Computed values

HSE06-D3(BJ)//r²SCAN+rVV10 with a ωB97M-V cluster correction gives the etch step (*O)3SiBr + HCl(g) → (*O)3SiCl + HBr(g) (HCl replacing Br) on single-silanol-terminated (101) surface of α-cristobalite SiO<sub>2</sub> with a hydroxyl density of 4.9 nm⁻² (1.63 nm² cell) (remark: not checked against measurements) an adsorption energy before reaction (negative if bound) of -0.46 eV, a reaction energy (from the separated reactants to the separated products) of -0.03 eV, a reaction energy (from the separated reactants to the adsorbed products, before desorption) of -0.35 eV and a desorption energy of the gaseous product of 0.32 eV.
HSE06-D3(BJ)//r²SCAN+rVV10 gives the etch step (*Si)2(*SiCl)SiCl + Cl(g) → (*Si)(*SiCl)SiCl2 + *Si• (Cl• breaking the Si-Si back bond) on Cl-terminated Si(100)-(2×1), one Cl per dimer atom (1.18 nm² cell) (remark: not checked against measurements; without the halogen atom's spin-orbit coupling) an adsorption energy before reaction (negative if bound) of -0.17 eV.